DFT results

Crystal & Case & Theory & Remark & net Rh atom uptake per ALD cycle at 400 °C [atoms/nm²] \\
\hline
Rh thermal ALD on Rh(111) with Rh(acac)(CO)$_2$ as the precursor and H$_2$ as the co-reactant & doses: 10 Pa for 2 s then 100 Pa for 10 s, with 5 s purges, acac: acetylacetonate & a mean-field microkinetic model on r2SCAN+rVV10//rev-vdW-DF2 (worse than guessing on published processes) & this model missed its lab check; the model has no sink for the precursor's carbon, so any that stays limits growth; the slab's lower magnetic state isn't used; unlimited, CVD-like growth from an endless supply of gas, with solid C favoured & 19 \\